Within OFR2, CsKV2N4 (I-4m2) is found to have an enthalpy of mixing ΔH_mix from the Fd-3m end members CsVN2 and KVN2 of -3.419 meV per atom.